Formula & Symmetry & Method & Result \\
\hline
GaAl & P-1 & r2SCAN meta-GGA & unscreened plasma energy of free electrons 11.87 eV; least unscreened plasma energy over polarisations 11.30 eV; lowest plasmon 14.67 eV; plasmonic quality −ε1/ε2 at 633 nm 3.0; sunlight absorbed by an opaque piece 7 %; daylight through a 10 nm film 7 % \\
HfCoGa$_2$ & No. 107 & r2SCAN meta-GGA & unscreened plasma energy of free electrons 1.26 eV; least unscreened plasma energy over polarisations 0.94 eV; lowest plasmon 17.35 eV; sunlight absorbed by an opaque piece 48 %; daylight through a 10 nm film 20 %; width of hyperbolic range 0.00 eV \\
Ti$_4$Ga$_3$ & No. 191 & r2SCAN meta-GGA & unscreened plasma energy of free electrons 3.78 eV; least unscreened plasma energy over polarisations 3.05 eV; lowest plasmon 17.25 eV; plasmonic quality −ε1/ε2 at 633 nm 0.13; sunlight absorbed by an opaque piece 41 %; daylight through a 10 nm film 24 % \\
SrAg$_4$Sb$_2$ & No. 166 & r2SCAN meta-GGA & unscreened plasma energy of free electrons 2.22 eV; least unscreened plasma energy over polarisations 2.07 eV; lowest plasmon 11.39 eV; sunlight absorbed by an opaque piece 56 %; daylight through a 10 nm film 21 %; width of hyperbolic range 0.00 eV \\
CaPd14Bi & P4/mmm & r2SCAN meta-GGA & unscreened plasma energy of free electrons 3.15 eV; least unscreened plasma energy over polarisations 2.75 eV; plasmonic quality −ε1/ε2 at 633 nm 0.54; sunlight absorbed by an opaque piece 33 %; daylight through a 10 nm film 25 %; width of hyperbolic range 0.00 eV \\
Mg$_6$RhSb$_2$ & No. 189 & r2SCAN meta-GGA & unscreened plasma energy of free electrons 4.18 eV; lowest plasmon 13.50 eV; plasmonic quality −ε1/ε2 at 633 nm 0.03; sunlight absorbed by an opaque piece 47 %; daylight through a 10 nm film 34 %; width of hyperbolic range 0.00 eV \\
TaNi$_2$Cu & No. 59 & r2SCAN meta-GGA & unscreened plasma energy of free electrons 3.93 eV; least unscreened plasma energy over polarisations 3.47 eV; lowest plasmon 15.75 eV; sunlight absorbed by an opaque piece 44 %; daylight through a 10 nm film 16 %; width of hyperbolic range 0.00 eV \\
LaNi$_2$Ga$_3$ & No. 63 & r2SCAN meta-GGA & unscreened plasma energy of free electrons 3.24 eV; least unscreened plasma energy over polarisations 2.94 eV; lowest plasmon 14.13 eV; sunlight absorbed by an opaque piece 44 %; daylight through a 10 nm film 23 %; width of hyperbolic range 0.00 eV \\
Y$_4$Ir$_2$Cu & No. 166 & r2SCAN meta-GGA & unscreened plasma energy of free electrons 4.27 eV; least unscreened plasma energy over polarisations 4.00 eV; lowest plasmon 11.96 eV; plasmonic quality −ε1/ε2 at 633 nm 0.18; sunlight absorbed by an opaque piece 47 %; daylight through a 10 nm film 37 % \\
PtGe$_2$ & No. 58 & r2SCAN meta-GGA & unscreened plasma energy of free electrons 4.35 eV; least unscreened plasma energy over polarisations 3.83 eV; sunlight absorbed by an opaque piece 50 %; daylight through a 10 nm film 28 %; mean interband ε2 from 800 to 2500 nm 22 \\
NbWTe4 & Cm, monoclinic & r2SCAN+rVV10 & unscreened plasma energy of free electrons 2.46 eV; least unscreened plasma energy over polarisations 1.42 eV; lowest plasmon 19.04 eV; sunlight absorbed by an opaque piece 59 %; daylight through a 10 nm film 39 %; width of hyperbolic range 0.00 eV \\
Hf$_2$PtGa$_2$ & No. 127 & r2SCAN meta-GGA & unscreened plasma energy of free electrons 2.50 eV; least unscreened plasma energy over polarisations 2.15 eV; lowest plasmon 16.61 eV; sunlight absorbed by an opaque piece 50 %; daylight through a 10 nm film 23 %; width of hyperbolic range 0.00 eV \\
LaMg4Ni2 & Cmmm & r2SCAN meta-GGA & unscreened plasma energy of free electrons 4.68 eV; least unscreened plasma energy over polarisations 4.27 eV; lowest plasmon 11.61 eV; plasmonic quality −ε1/ε2 at 633 nm 0.64; sunlight absorbed by an opaque piece 29 %; daylight through a 10 nm film 24 % \\
La2CuZn5 & Cmcm & r2SCAN meta-GGA & unscreened plasma energy of free electrons 3.22 eV; least unscreened plasma energy over polarisations 2.49 eV; lowest plasmon 12.40 eV; plasmonic quality −ε1/ε2 at 633 nm 0.44; sunlight absorbed by an opaque piece 34 %; daylight through a 10 nm film 27 % \\
LaPdIn$_4$ & No. 63 & r2SCAN meta-GGA & unscreened plasma energy of free electrons 4.15 eV; least unscreened plasma energy over polarisations 3.41 eV; lowest plasmon 11.96 eV; plasmonic quality −ε1/ε2 at 633 nm 0.46; sunlight absorbed by an opaque piece 34 %; daylight through a 10 nm film 22 % \\
Mg$_6$Pd$_5$Au & No. 65 & r2SCAN meta-GGA & unscreened plasma energy of free electrons 7.02 eV; least unscreened plasma energy over polarisations 6.73 eV; lowest plasmon 14.49 eV; plasmonic quality −ε1/ε2 at 633 nm 1.7; sunlight absorbed by an opaque piece 21 %; daylight through a 10 nm film 46 % \\
Mg$_4$Pd$_3$Ga & No. 123 & r2SCAN meta-GGA & unscreened plasma energy of free electrons 6.67 eV; least unscreened plasma energy over polarisations 6.24 eV; lowest plasmon 8.45 eV; plasmonic quality −ε1/ε2 at 633 nm 1.1; sunlight absorbed by an opaque piece 22 %; daylight through a 10 nm film 32 % \\
ZrTiIr & Pnma & r2SCAN meta-GGA & unscreened plasma energy of free electrons 2.90 eV; least unscreened plasma energy over polarisations 2.82 eV; lowest plasmon 14.82 eV; sunlight absorbed by an opaque piece 46 %; daylight through a 10 nm film 24 %; width of hyperbolic range 0.00 eV \\
Y2Ni4ZnGe3 & P-4m2 & r2SCAN meta-GGA & unscreened plasma energy of free electrons 4.29 eV; least unscreened plasma energy over polarisations 3.38 eV; lowest plasmon 16.01 eV; plasmonic quality −ε1/ε2 at 633 nm 0.22; sunlight absorbed by an opaque piece 41 %; daylight through a 10 nm film 35 % \\
AgMo6Te6 & C2/m & r2SCAN+rVV10 & unscreened plasma energy of free electrons 1.40 eV; least unscreened plasma energy over polarisations 0.69 eV; lowest plasmon 16.92 eV; interband onset 0.41 eV; sunlight absorbed by an opaque piece 57 %; daylight through a 10 nm film 26 % \\
ZrIrSi & P-62m & r2SCAN meta-GGA & unscreened plasma energy of free electrons 2.59 eV; least unscreened plasma energy over polarisations 2.12 eV; lowest plasmon 20.45 eV; sunlight absorbed by an opaque piece 50 %; daylight through a 10 nm film 20 %; width of hyperbolic range 0.00 eV \\
CeZn$_2$ & No. 74 & r2SCAN meta-GGA & unscreened plasma energy of free electrons 2.68 eV; least unscreened plasma energy over polarisations 2.57 eV; lowest plasmon 13.07 eV; plasmonic quality −ε1/ε2 at 633 nm 0.36; sunlight absorbed by an opaque piece 39 %; daylight through a 10 nm film 26 % \\
Ba$_2$AuGa$_3$Sn$_4$ & No. 115 & r2SCAN meta-GGA & unscreened plasma energy of free electrons 4.63 eV; least unscreened plasma energy over polarisations 1.58 eV; lowest plasmon 11.39 eV; plasmonic quality −ε1/ε2 at 633 nm 0.11; sunlight absorbed by an opaque piece 38 %; daylight through a 10 nm film 20 % \\
LiNb$_4$O$_6$ & No. 47 & r2SCAN meta-GGA & unscreened plasma energy of free electrons 3.31 eV; least unscreened plasma energy over polarisations 3.20 eV; lowest plasmon 12.92 eV; sunlight absorbed by an opaque piece 60 %; daylight through a 10 nm film 36 %; width of hyperbolic range 0.00 eV \\
BaAuAl$_2$Sn & No. 107 & r2SCAN meta-GGA & unscreened plasma energy of free electrons 4.00 eV; least unscreened plasma energy over polarisations 2.65 eV; lowest plasmon 12.03 eV; sunlight absorbed by an opaque piece 43 %; daylight through a 10 nm film 20 %; width of hyperbolic range 0.00 eV \\
K$_8$CaTe$_6$ & No. 121 & r2SCAN+rVV10 & unscreened plasma energy of free electrons 2.13 eV; least unscreened plasma energy over polarisations 0.26 eV; lowest plasmon 1.88 eV; width of clear window above plasmon 1.80 eV; sunlight absorbed by an opaque piece 74 %; daylight through a 10 nm film 97 % \\
Mg$_{15}$Zr & No. 187 & r2SCAN meta-GGA & unscreened plasma energy of free electrons 3.90 eV; least unscreened plasma energy over polarisations 3.23 eV; lowest plasmon 11.29 eV; plasmonic quality −ε1/ε2 at 633 nm 1.3; sunlight absorbed by an opaque piece 20 %; daylight through a 10 nm film 20 % \\
CaMg$_8$Ag$_4$ & No. 139 & r2SCAN meta-GGA & unscreened plasma energy of free electrons 5.18 eV; least unscreened plasma energy over polarisations 5.05 eV; lowest plasmon 9.34 eV; plasmonic quality −ε1/ε2 at 633 nm 1.9; sunlight absorbed by an opaque piece 18 %; daylight through a 10 nm film 37 % \\
Sn4BiSb3 & Pm-3m & r2SCAN+rVV10 & unscreened plasma energy of free electrons 8.50 eV; lowest plasmon 4.99 eV; width of clear window above plasmon 0.00 eV; plasmonic quality −ε1/ε2 at 633 nm 1.8; sunlight absorbed by an opaque piece 14 %; daylight through a 10 nm film 14 % \\
NbSiAs & No. 129 & r2SCAN meta-GGA & unscreened plasma energy of free electrons 2.26 eV; least unscreened plasma energy over polarisations 2.17 eV; lowest plasmon 20.55 eV; sunlight absorbed by an opaque piece 51 %; daylight through a 10 nm film 20 %; width of hyperbolic range 0.00 eV \\
SrCu$_8$As$_4$ & No. 87 & r2SCAN meta-GGA & unscreened plasma energy of free electrons 3.32 eV; least unscreened plasma energy over polarisations 2.44 eV; lowest plasmon 15.12 eV; sunlight absorbed by an opaque piece 52 %; daylight through a 10 nm film 28 %; width of hyperbolic range 0.00 eV \\
V$_2$Mn$_3$Ga & No. 65 & r2SCAN meta-GGA & unscreened plasma energy of free electrons 3.81 eV; least unscreened plasma energy over polarisations 3.67 eV; lowest plasmon 15.82 eV; sunlight absorbed by an opaque piece 48 %; daylight through a 10 nm film 21 %; width of hyperbolic range 0.00 eV \\